First-principles data

CuAlHf2N4 (P3m1)
functional: derived from r2SCAN, and from the RPA on the lowest face (on RPBE's orbitals, with r2SCAN's relaxation)
RPA Griffith toughness: 0.86 MPa √m